Calculations on the gas-phase dissociation CH2=C=O → CHCO + H (parent molecule: ketene) with B2GP-PLYP-D3(BJ)//ωB97X-D3(BJ) (remark: not checked against measurements) yield a bond dissociation energy (BDE) at 0 K of 4.45 eV.

Calculations on the aqueous equilibrium [Cu(SO4)(H2O)5] ⇌ [Cu(SO4)(OH)(H2O)3]⁻ + H2O + H⁺ (ligand, in any protonation state: sulfate) with PBE0-D3(BJ)/SMD//B3LYP-D4 with no outer waters and a literature proton hydration energy (remark: the same calculation in ωB97M-V/SMD missed its lab check; the method's mean absolute error on like measurements is 4.1 log units) yield a −log K$_{a}$ at 25 °C of 8.0.

With r2SCAN+rVV10, we obtain for polar Pca2₁ Hf$_{0.5}$Zr$_{0.5}$O$_{2}$ containing Sr on 6.25% of cation sites together with compensating O-site vacancies on 3.12% of O sites ((001) film at 0% biaxial strain, one quasi-random Hf15Zr15Sr2O62 cell) a theoretical density of 7.952 g/cm3 and an effective phonon frequency of the polar modes of 297 1/cm.

With r2SCAN, we obtain for an In atom (neighbours O at 2.06, 2.10, 2.18, 2.20, 2.28 and 2.41 Å; nearest metal Ga at 2.96 Å; 4.02 Å from the defect) at an O vacancy (charge +1; the missing O was bonded to 3 Ga; nearest metals Ga at 1.7 Å, Ga at 1.9 Å, Ga at 2.2 Å, Ga at 3.4 Å and Ga at 3.5 Å) in amorphous ternary oxide containing indium and gallium in a mole ratio of 1 to 5 (remark: a learned potential made the glass; this form is never the stable one in HSE06) an integrated s spin density within the atom's PAW sphere of 0.003 electrons, an on-site p spin magnetisation within the PAW radius of 0.002 electrons and a d-projected spin population within the atomic PAW sphere of 0.001 electrons.

With RPBE on r2SCAN geometries, we obtain for Mg migration by the interstitial mechanism in TiC in Fm-3m (remark: not checked against measurements) an E$_{m}$ (3D) of 2.38 eV, a highest saddle-point energy along the Mg diffusion path relative to bulk Mg of 9.41 eV, an energy cost of the true interstitial over the most stable form, where it replaces a host atom on its site of 1.22 eV and a direct interstitial hopping barrier (no intermediate substitutional configuration) of 1.16 eV.

With ωB97M-V//r2SCAN+rVV10, we obtain for the reaction O-H* + HfI4 → O-HfI3* + HI at a full inhibitor layer of acetylacetone (enol) (bound by Hacac + OH* → C5H7O2* + H2O; 3.3 per nm²), less one molecule per cell, on amorphous HfO2 with 6.7 OH per nm² (1.19 nm² cell) (remark: not checked against measurements; one patch of a glass that a learned potential made) an energy of the adsorbed products relative to the separated reactants of -1.97 eV.

Calculations on the band of the twist of CH2 bonded to two C (one mode per cell) at the reacting site after the step O-H* + Si(nPr)Cl3 → O-Si(nPr)Cl2* + HCl on α-cristobalite SiO2(101) with 4.9 single silanols per nm² (1.6 nm² cell) with PBEsol (remark: not checked against measurements; the product may have lower forms) yield an IR intensity per cell with the field normal to the surface of 0.0 km/mol.

With r2SCAN, we obtain for an O atom (bonded to 1 In and 2 Ga; to 2 In and 2 Ga without the defect; 3.15 Å from the defect) at an O vacancy (charge +2; the missing O was bonded to 2 In and 2 Zn; nearest metals Zn at 2.3 Å, In at 2.5 Å, Zn at 3.1 Å, Ga at 3.3 Å and In at 3.3 Å) in amorphous InGaZnO$_{4}$ with a low mass density of 5.24 g cm⁻³ (remark: not checked against measurements; a learned potential made the glass; without the cell's charged background, about 0.2 eV higher per unit of positive charge; with the core hole its sign may differ) an initial-state contribution to the O 1s binding energy shift from the average over O atoms in the defect-free film of 0.42 eV and a defect-induced initial-state shift in the O 1s binding energy of the same atom of -0.14 eV.

Calculations on the band of the bend of SiH bonded to three Si (2 modes per cell) at the reacting site after the step O-H* + HfCl4 → O-HfCl3* + HCl on Si(100)-(2×1), with one OH and one H on each dimer, and every OH on the same side of the row (1.2 nm² cell) with rev-vdW-DF2 (remark: the product may have lower forms) yield an intensity-weighted band centre (harmonic) of 587 1/cm.

Calculations on the product complex of the gas-phase protolysis RuCp2 + N2H4 → Ru(NH2NH)Cp + CpH (singlet) with ωB97X-D3(BJ) yield a Ru–C separation for the bond that undergoes scission in the reaction of 2.13 Å, a Mayer bond index of the Ru-C bond that the reaction cleaves of 1.40, a H–N separation for the bond that undergoes scission in the reaction of 2.42 Å, a Mayer bond index of the H-N bond that the reaction cleaves of 0.00, a ruthenium–nitrogen distance for the bond that the reaction forms of 2.05 Å and a Mayer bond order of the Ru–N bond formed in the reaction of 1.25.

Calculations on a free-standing brookite TiO$_{2}$ nanosheet with (100) faces and 6 cation layers (indexed on a 9.2 × 5.4 × 5.1 Å cell, with 1 H2O taken up on each face per 28 Å² cell) with r2SCAN+rVV10 (remark: not checked against measurements) yield an average bond length of 2-fold coordinated surface O of 1.86 Å, a mean Bader charge of 2-coordinate oxygen at the surface of -1.12 e, an average bond length of 3-fold coordinated surface O of 1.95 Å, a mean Bader charge of 3-coordinate oxygen at the surface of -1.17 e, a mean H$_{2}$O–cation bond distance for surface H$_{2}$O with 1 cation neighbour of 2.12 Å and an average Bader charge per surface H$_{2}$O with 1 cation neighbor of 0.04 e.

With r2SCAN, we obtain for an O atom (bonded to 2 Ga and 1 Zn; 3.94 Å from the defect) at interstitial H (charge -1; as a hydroxyl; nearest metals Zn at 2.6 Å, Zn at 2.6 Å, Ga at 2.6 Å, Ga at 2.6 Å and In at 2.9 Å) in amorphous In-Ga-Zn oxide (In:Ga:Zn = 1:1:2) (remark: not checked against measurements; a learned potential made the glass; metals trap two of the electrons, and in HSE06 such forms are almost never as stable as charge +1; includes a lasting rearrangement of the glass; without the cell's charged background, about 0.2 eV higher per unit of positive charge; with the core hole its sign may differ) an initial-state contribution to the O 1s binding energy shift from the average over O atoms in the defect-free film of 0.26 eV and a defect-induced initial-state shift in the O 1s binding energy of the same atom of 0.01 eV.

With HSE06 on r2SCAN+rVV10 geometries, we obtain for Be-doped monoclinic HfO$_{2}$ (P21/c) with Be on 3.12% of cation sites and charge-compensating vacancies on 1.56% of O sites (clamped to the polar phase's (001) plane at +2% biaxial strain, in its own lowest orientation, one quasi-random Hf31BeO63 cell) (remark: not checked against measurements) a computed bandgap energy (counting any defect levels) of 5.4 eV.

With B3LYP-D4/C-PCM, we obtain for the first transition state in the aqueous cleavage of the Si-O bond of SiF3-OSiF3 (a cluster model of SiO2) by water (3 further explicit waters, in pure water, associative path; at this point: Si-O forms) a d(Si–O) for the bond to the leaving group of 1.607 Å, an imaginary frequency magnitude of 53 1/cm, an internuclear distance of the nascent Si–O bond of 2.546 Å and a ∠(incoming group···central atom–leaving group) of 78 degrees.

Calculations on the reaction of [CrO$_{2}$F$_{2}$(OH)]⁻ with HF in water to give [CrO$_{2}$F$_{3}$]⁻ and H$_{2}$O with r2SCAN-D4/SMD//B3LYP-D4 with 12 explicit outer waters (remark: not checked against measurements, and ωB97M-V/SMD's mean absolute error on binding constants is 1.8 log units) yield a log10(K$_{eq}$) at T = 25 °C of -1.3.

Calculations on Al diffusing by the vacancy mechanism in NbN in P$\bar{6}$m2 (on N's site, paired with a vacancy of N, rich limits set by the pure elements or spontaneous vacancies, ignoring other compounds) with RPBE on r2SCAN geometries (remark: the same calculation in r2SCAN missed its lab check; an upper bound; diffusion in real samples may be far faster) yield an activation energy of diffusion with equilibrium vacancies, Nb-rich of 4.36 eV and an activation energy of diffusion with equilibrium vacancies, N-rich of 6.27 eV.

With LDA, we obtain for polar Pca2₁ HfO$_{2}$ containing Mn on 3.12% of cation sites together with compensating O-site vacancies on 1.56% of O sites (stress-free, one quasi-random Hf31MnO63 cell, single domain, axis 1 the long one and 3 along the polarization as counted from fluorite) (remark: not checked against measurements) a d33 piezoelectric coefficient of -2.3 pm/V, a d31 piezoelectric coefficient of -1.3 pm/V, a d32 piezoelectric coefficient of -2.0 pm/V, a d15 piezoelectric coefficient of -1.6 pm/V, a d24 piezoelectric coefficient of 7.7 pm/V and a d$_{33,f}$ with in-plane substrate clamping, along c of -3.44 pm/V.

With ωB97X-D3(BJ), we obtain for the ligand redistribution TaI$_{5}$(g) + Al(CH$_{3}$)$_{3}$(g) → Ta(CH$_{3}$)I$_{4}$(g) + Al(CH$_{3}$)$_{2}$I(g) a ΔS$_{r}$(T = 298 K, P = 1 bar) of 20.8 J/(mol K) and a ΔZPVE from reactants to products of 2.9 kJ/mol.

With PBE0-D3(BJ)//ωB97X-D3(BJ), we obtain for gaseous MoMeF3 (name: trifluoro(methyl)molybdenum) (remark: not checked against measurements) a vertical ionization potential of 9.16 eV, a first adiabatic ionization energy of 8.73 eV, an electron affinity (vertical) of 0.18 eV, an electron affinity E(optimized neutral) − E(optimized anion) of 1.24 eV and a vertical detachment energy of the anion of 2.32 eV.

With transition-state theory on ωB97M-V//r2SCAN+rVV10, we obtain for the reaction [C2H3O2]* + HfI4 → I* + [C2H3O2]HfI3 at a full inhibitor layer of acetic acid (bound by AcOH + NH2* → C2H3O2* + NH3; 4.3 per nm²) on a-Si$_{3}$N$_{4}$ with 4.3 NH$_{2}$/nm² and 4.3 NH/nm² (1.16 nm² cell, gas at 10 Pa) (remark: not checked against measurements; its edge-sharing tetrahedra may be unusually reactive; one patch of a glass that a learned potential made; the slab has a lower form; with estimated vibrations) a log₁₀ of the net reaction rate per surface site (s⁻¹) at 150 °C, side reactions ignored of -22.2, a log₁₀ of the net reaction rate per surface site (s⁻¹) at 250 °C, side reactions ignored of -15.5 and a log₁₀ of the net reaction rate per surface site (s⁻¹) at 350 °C, side reactions ignored of -12.2.

Calculations on aqueous [Co(C6H4O2)(OH)(H2O)]⁻ (distorted tetrahedral, quartet, ligand bound by 2 phenolic O; ligand, in any protonation state: catecholate) with B3LYP-D4/C-PCM with no outer waters yield an O–H bond length of the H with the most positive partial charge of 0.972 Å, a vibrational zero-point energy of 321.2 kJ/mol and a CN(Co) of 4.

Calculations on the gas-phase dissociative ionization e⁻ + AlMe2(dmp) → AlMe2⁺ + dmp + 2 e⁻ (dmp: 3-dimethylaminopropyl) with B2GP-PLYP-D3(BJ)//ωB97X-D3(BJ) (remark: not checked against measurements) yield a thermochemical threshold at 0 K of 10.46 eV.

With HSE06, we obtain for Mo-substitutional Nb in freestanding ML 2H-MoSe$_{2}$ a lowest-energy charge state for a mid-gap Fermi level of -1 e, a highest stable charge state of 0.00 e and a minimum stable defect charge q$_{min}$ of -1 e.

Calculations on the gas-phase ligand exchange NbF5 + BH3 → NbHF4 + BH2F with collision-limit rate theory on r2SCAN-D4//ωB97X-D3(BJ) (remark: not checked against measurements; no saddle was found, and the real rate may be far lower) yield a log10 k$_{∞}$ at 100 °C (upper limit, k$_{∞}$ in cm³ molecule⁻¹ s⁻¹) of -11.2, a log10 k$_{∞}$ at 200 °C (upper limit, k$_{∞}$ in cm³ molecule⁻¹ s⁻¹) of -10.5, a log10 k$_{∞}$ at 300 °C (upper limit, k$_{∞}$ in cm³ molecule⁻¹ s⁻¹) of -10.1 and a log10 k$_{∞}$ at 400 °C (upper limit, k$_{∞}$ in cm³ molecule⁻¹ s⁻¹) of -9.8.

Calculations on Hf(NH$_{2}$)Cl* → HfCl* + NH$_{2}$* on Hf/N-terminated HfN(100) with RPBE//rev-vdW-DF2 (remark: this method puts whole depositions too far uphill; the program warned about an electronic state) yield a reaction energy at infinite separation of the adsorbed species of 1.41 eV.

Calculations on an O vacancy defect paired with a H interstitial defect in baddeleyite (ZrO$_{2}$) (charge -2, spin 1/2, on the O site with 4 Zr at a mean 2.21 Å, about C1 symmetry, nucleus: Zr with 6 O at 2.11 to 2.29 Å, with the most spin) with PBEsol on HSE06 geometries yield an integrated spin magnetization in the atom's Voronoi volume of 0.230 electrons.

Calculations on the gas-phase reaction AlMe2(OiPr) → AlHMe2 + Me2CO with transition-state theory on PBE0-D3(BJ) (remark: not checked against measurements; the saddle lies below the separated products) yield a log10 k∞ (s⁻¹) at 200 °C of -2.0, a log10 k∞ (s⁻¹) at 300 °C of 0.9 and a log10 k∞ (s⁻¹) at 400 °C of 2.8.

With r2SCAN+rVV10 on rescaled rev-vdW-DF2 geometries, we obtain for a single gallium solute atom on a substitutional site 4.6 Å below the (100) surface of molybdenum (remark: the same calculation in rev-vdW-DF2 missed its lab check on pure metals; run without spin, though it may be magnetic) a ΔE for host + GaH$_{3}$(g) → host with Ga in place of one Mo + 3/2 H$_{2}$(g) + Mo(s) of -1.32 eV.

With PBEsol, we obtain for RP Sr$_{2}$TiO$_{4}$ ((001) film at -0.5% biaxial strain, space group I4/mmm, the ideal Ruddlesden-Popper cell's axes a ≤ b, single domain at 0 K and fixed strain) (remark: the same calculation in r2SCAN+rVV10 missed its lab check) a mean static relative permittivity of 53.9, a static relative permittivity along the film normal of 20.5, a static κ along the a axis of 70.6, a total (electronic + ionic) dielectric constant along b of 70.6 and a static dielectric tensor component ε$_{cc}$ of 20.5.

With r2SCAN ΔSCF on r2SCAN+rVV10 geometries, we obtain for a surface Ni atom (bonded to 6 Si, and to Co of the adsorbate; 1.4 Å below the adsorbate-free surface's top heavy atom) beside intact adsorbed CoCp(CO)2 on pristine NiSi(010) in the Pnma setting with b as the smallest lattice parameter (coverage 0.89 per nm²) (remark: its lab check passed, but had no case like this; the thin slab distorts; the surface is metastable, as it has a lower form; partly dissociated, with a bond stretched by over 18%; a bond of the surface opens) an E$_{B}$(Ni 2p3/2) − E$_{B}$(substrate Ni 2p3/2) of -0.28 eV, a Ni 2p3/2 XPS shift due to initial-state effects, measured from the substrate's own peak of -0.22 eV and a final-state term of ΔE$_{B}$(Ni 2p3/2) relative to the substrate peak of -0.06 eV.

With r2SCAN + a Boltzmann-Landauer line model, we obtain for a polycrystalline bcc W interconnect line with a 1 nm nonconducting liner (trench twice as deep as wide, 295 K, diffuse walls, grain length three times the conductor's width) (remark: not checked against measurements; some of the line model's inputs missed their lab checks) a linear resistance (R per unit length) of the line in a 12 nm wide trench of 703 Ω/μm.

With ωB97X-D3(BJ), we obtain for gaseous LaCl3(OMe2)⁻ (doublet, anion of: trichloro(dimethyl ether)lanthanum) a Hirshfeld spin population on the dimethyl ether ligand of 0.09.